Calculated properties

K2TeO4 (I4/mmm) by PBEsol -> effective mass of electrons 0.64 m₀
Ca4TeSeF4 (Cmmm) by PBEsol (remark: without LO-TO splitting) -> maximum zone-center phonon frequency (no LO-TO splitting) 370 cm⁻¹
YNbO4 (P2/c), at 5 GPa by r2SCAN -> distance from oxygen to the furthest atom in its first coordination sphere 1.950 Å, volume change -2.926 %
3R-TaS2, -1% uniaxial strain along [0001] by optB88-vdW -> N(E) within ~0.2 eV of EF 0.802 states/eV per atom, Fermi velocity averaged over the Fermi surface 2.533 10⁵ m/s, strain energy per atom 0.369 meV per atom, stress along the uniaxial loading direction (positive for tension) -0.613 GPa